[PET-OMat-S (machine-learned potential)] orthorhombic HfReSe4 (Cmmm, orthorhombic) (remark: without LO-TO splitting): top zone-centre optical mode = 247 cm^-1